First-principles data

Within SevenNet-0 (machine-learned potential), PtCs4O4 (#12) is found to have a bulk modulus of 25 GPa.